Simulation summary

crystal	symmetry	system	method	remark	result
intermetallic NbAl3	I4/mmm	D0_22 structure, biaxial tension in (110) with ε₁₁ = ε₂₂, σ₃₃ = 0 along the plane normal	PBEsol	-	in-plane Cauchy stress (σ1 + σ2)/2 under 12% biaxial strain 22.5 GPa
TS for N penetration into the Al/Rh-terminated RhAl(110) surface	-	5.3 atoms of N per nm² adsorbed (4 per cell), weakest-bound atom between its most favourable site at most 2.15 Å below the surface and its most favourable site 2.15–4.3 Å below, the others remaining on the surface	rev-vdW-DF2	-	magnitude of the largest host-atom displacement from all N in the simulation cell 0.39 angstrom; N-induced host strain energy (supercell total for all N atoms) 2.09 eV
monoclinic ZrO2	P21/c	In on Zr's site, charge 0, spin 1/2, about C1 symmetry, nucleus: Zr with 7 O at 2.09 to 2.20 Å, 2.09 Å from the atom with the most spin	PBEsol on HSE06 geometries	a lower, rearranged state exists; the isotropic part is numerically unsure by about 3 MHz; the isotropic part lacks core polarization	isotropic component of the ⁹¹Zr hyperfine tensor 9.71 MHz
gaseous Cu(acac)(OH2)	-	name: (acetylacetonato)(aqua)copper	G0W0@ωB97X-D3(BJ)//ωB97X-D3(BJ)	not checked against measurements	EB of occupied level 19 (numbered from the HOMO, degenerate levels grouped) 20.0 eV; EB of occupied level 20 (numbered from the HOMO, degenerate levels grouped) 22.1 eV; EB of occupied level 21 (numbered from the HOMO, degenerate levels grouped) 23.5 eV; EB of occupied level 22 (numbered from the HOMO, degenerate levels grouped) 24.2 eV; EB of occupied level 23 (numbered from the HOMO, degenerate levels grouped) 30.9 eV; EB of occupied level 24 (numbered from the HOMO, degenerate levels grouped) 33.6 eV